Computed values

Q: What does rev-vdW-DF2 give for Cu(dmap) adsorbed on Al-terminated θ-CuAl2(001) (dmap: 1-dimethylamino-2-propoxide)?
A: The longest C-N bond length within the adsorbate is 1.49 Å.

Q: What does rev-vdW-DF2 give for Sc(CH3NC(CH3)NCH2)* on Al/Sc-terminated Al3Sc(111)?
A: The longest C-N bond length within the adsorbate is 1.45 Å, the Sc-C bond length within the adsorbate is 2.63 Å and the C-C bond length within the adsorbate is 1.50 Å.

Q: What does rev-vdW-DF2 give for Mo((CH3)3CN)2(N(CH3)2)2(NH2) adsorbed on Mo/N-terminated β-Mo2N(001)?
A: The longest C-N bond length within the adsorbate is 1.48 Å and the C-H bond length within the adsorbate is 1.15 Å.

Q: What does rev-vdW-DF2 give for Mo((CH3)3CN)2(N(CH3)2)2 adsorbed on Si-terminated Mo3Si(110)?
A: The longest C-N bond length within the adsorbate is 1.51 Å.

Task: estimate the rev-vdW-DF2 result for AlH2(dmap) adsorbed on Cu(111) (dmap: 1-dimethylamino-2-propoxide) (remark: some starts fell apart, so it may be short-lived).
Answer: longest C-N bond length within the adsorbate 1.49 Å and longest Al-H bond length within the adsorbate 1.79 Å

Task: estimate the rev-vdW-DF2 result for Ti(CH3NCH2)/TiSi(210) (Si termination, lattice parameters b < c < a).
Answer: longest C-N bond length within the adsorbate 1.46 Å